substrate-free Hf0.5Zr0.5O2 film with a thickness of 6 cation layers, cut parallel to the (101) plane of the polar Pca21 crystal, polar axis [001], Hf planes alternating with Zr planes, adsorbed F⁻ (positive face) and F on O sites (negative face), each at a coverage of 1 per 37 Å² by HSE06 on r²SCAN+rVV10 geometries (remark: not checked against measurements; the k-mesh can miss a band edge) => electron affinity E_vac − EC (bulk EC, surface with positive bound polarization charge) 2.40 eV, χ (bulk CBM, P⁻ surface) 2.69 eV
free-standing (100) slab of tetragonal (P42/nmc) HfO2 with 7 cation layers, orientation given in the axes of a 3.6 × 3.6 × 5.2 Å cell, both faces clean by one-shot HSE06 on r²SCAN+rVV10 orbitals and geometries (remark: not checked against measurements; the k-mesh can miss a band edge) => E_vac − E_CBM(bulk) averaged over both faces 0.55 eV
free-standing (101) slab of tetragonal (P42/nmc) ZrO2 with 5 cation layers, indexed with a = 3.6 Å, b = 3.6 Å, c = 5.2 Å, coverage of 1 H2O per 45 Å² on each surface by r²SCAN+rVV10 (remark: not checked against measurements; sensitive to the arrangement of H; the k-mesh can miss a band edge) => E_vac − E_CBM(bulk) averaged over both faces 2.62 eV
free-standing α-PbO2-type (Pbcn) TiO2(001) slab with 6 cation layers, orientation given in the axes of a 4.5 × 5.5 × 4.9 Å cell, both faces clean by one-shot HSE06 on r²SCAN+rVV10 orbitals and geometries (remark: not checked against measurements; one-shot gaps come out too wide in this compound; the k-mesh can miss a band edge) => Eea averaged over the two sides 3.45 eV, calculated energy band gap (counting any surface states) 4.52 eV